natrite (CNa₂O₃), substitutional boron on the carbon site (B(C)), 12.5% B-doped
functional: HSE06@PBE
calculated largest eigenvalue gap in the neighborhood of the Fermi level: 4.596 eV
calculated electronic gap between occupied and empty levels: 1.134 eV
total spin moment per cell: 0.990 μ_B
maximum spin magnetic moment on a single atom: 0.176 μ_B